Simulation summary

FePdNi2N (P4/mmm) was studied in PBEsol+SOC, where its net magnetic moment μ equals 0.76 Bohr magnetons per atom.
Within LDA, C20H12N4NiS8 (P-1) is found to have a net magnetic moment μ of 0.01 Bohr magnetons per atom.
Within GGA-PBEsol, HfCrRuAl (F-43m) ((111) biaxial strain, ε = +2.4%) (remark: doubtful: the k-mesh, or the interpolation on it, may be too coarse) is found to have a net magnetic moment μ of 0.75 Bohr magnetons per atom.
Mo4GaTe4Se4 (F-43m) (+1.5% biaxial strain in the (001) plane) was studied in HSE, where its net magnetic moment μ equals 0.08 Bohr magnetons per atom.
GdPd2P2 (I4/mmm) was studied in r²SCAN, where its net magnetic moment μ equals 1.40 Bohr magnetons per atom.
Within GGA-PBEsol, MnFe8Co3Pd4 (P4mm) (on the lattice of MnFe8Co3Ni4) (remark: doubtful) is found to have a net magnetic moment μ of 1.22 Bohr magnetons per atom.
Within HSE, MnPtO4 (C2/m) is found to have a net magnetic moment μ of 0.50 Bohr magnetons per atom.
VPd2Au (Cmcm) was studied in GGA-PBEsol (remark: not the ground state), where its net magnetic moment μ equals 0.39 Bohr magnetons per atom.
Within rVV10, Cu2MnGeS4 (I-42m) ((001) biaxial strain, ε = +1%) is found to have a net magnetic moment μ of 0.62 Bohr magnetons per atom.
Within TM, SrCaFeGeO6 (P4/nmm) is found to have a net magnetic moment μ of 0.36 Bohr magnetons per atom.
Within GGA-PBEsol, Hf2Ir2Co2GaAl (P-4m2) ((001) biaxial strain, ε = -0.8%) (remark: doubtful) is found to have a net magnetic moment μ of 0.24 Bohr magnetons per atom.
Within BEEF-vdW, FeCoPd4Ni10 (C2/m) (uniaxially strained by -0.5% along [010]) is found to have a net magnetic moment μ of 0.73 Bohr magnetons per atom.
Within GGA-PBEsol, Co3Se2 (Cmcm) is found to have a net magnetic moment μ of 0.16 Bohr magnetons per atom.
Within HSE, CoRu5Sn6 (C2/m) ((001) biaxial strain, ε = -1.2%) (remark: doubtful) is found to have a net magnetic moment μ of 0.41 Bohr magnetons per atom.
Within vdW-DF-cx, Co4Cu3 (I4/mmm) (uniaxially strained by -3% along [100]) is found to have a net magnetic moment μ of 0.83 Bohr magnetons per atom.
TiMnAg6 (P4/mmm) was studied in GGA-PBEsol, where its net magnetic moment μ equals 0.77 Bohr magnetons per atom.